[r2SCAN meta-GGA] Ge3S4Sc7 [I4/mmm]: bulk elastic modulus = 92 GPa
[r2SCAN meta-GGA] chromium nickel phosphide CrNiP2 [P63/mmc]: volume per atom = 12.5 Å3/atom
[r2SCAN meta-GGA] tantalum gold carbide Ta5Au4C3 [P3m1], (0001) surface plane: r²SCAN adsorption energy E_ads of molecularly adsorbed H2O = -0.28 eV
[DFT (PBEsol)] TiTaAl2 [I4/mmm], (100) surface: surface energy = 2.03 J/m^2
[r2SCAN meta-GGA] Bi4O5F2 [P21]: E_f = -1.62 eV per atom
[r2SCAN meta-GGA] Cu5Si [P-62m]: volume per atom = 11.5 Å3/atom
[B3LYP] Al18Au17BrS36 [P-6m2]: calculated band gap Eg = 3.23 eV
[r2SCAN meta-GGA] Al14Ga8Li7Mg2MnN31Sr8 [P1]: shear modulus = 81 GPa, Young's modulus = 201 GPa
[r2SCAN+U] calcium nickel oxide CaNiO2 [R-3m]: volumetric mass density = 4.88 g cm⁻³, signed distance to the hull of all other phases (positive above) = 57 meV/atom
[RPBE against the same mixture relaxed again] orthorhombic CuGeO3, compare: mixture: ΔE_RPBE vs. competing-phase mixture = -60 meV/atom
[r2SCAN+rVV10] sodium scandium iridium telluride Na3ScIr2Te6 [C2/m]: volumetric mass density = 6.70 g cm⁻³, signed distance to the hull of all other phases (positive above) = 100 meV/atom, cohesive energy Ec = 3.90 eV per atom
[r2SCAN meta-GGA] Gd2Te2Se [R-3m]: volumetric mass density = 6.33 g cm⁻³, signed distance to the hull of all other phases (positive above) = 101 meV/atom, cohesive energy Ec = 4.74 eV per atom